Computed values

CsCN (Pmmn, No. 59)
functional: PBEsol
min. optical phonon freq. at Γ (imag. as negative): 11.81 cm⁻¹
ε$_∞$ (isotropic average): 2.193
direction-averaged n(0): 1.481

BiGaMg$_2$O$_6$ (R3, No. 146), (10$\bar{1}$0)-plane biaxial strain: -1.5%
functional: r2SCAN
theoretical minimum direct band gap: 2.034 eV

HgCs$_2$F$_5$ (P4/mmm, No. 123)
functional: HSE06
formation energy: -1.97 eV atom⁻¹

Zn$_4$GeSe$_5$ (I4, No. 79)
functional: r2SCAN
min. optical phonon freq. at Γ (imag. as negative): 55.50 cm⁻¹

Li$_3$PSe$_3$S (Cm, No. 8)
functional: PBEsol
min. optical phonon freq. at Γ (imag. as negative): 51.61 cm⁻¹
ε$_∞$ (isotropic average): 5.181
direction-averaged n(0): 2.276

ordered MnCd$_{0.5}$Hg$_{0.5}$S$_{1.5}$Se$_{0.5}$ (Pm, No. 6), same cell size and shape as Zn$_2$CdHgS$_3$Se
functional: EV93
magnetization M: 1.25 Bohr magnetons per atom

V2FePd5 (I4/mmm)
functional: WC
magnetization M: 0.46 Bohr magnetons per atom

ordered Cd$_{0.25}$Zn$_{0.25}$Hg$_{0.5}$S$_{0.25}$Te$_{0.75}$ (Amm2, No. 38), (001)-plane biaxial strain: -2.4%
functional: rev-vdW-DF2
strain energy per atom: 4.748 meV atom⁻¹
mean biaxial stress (tension positive): -1.057 GPa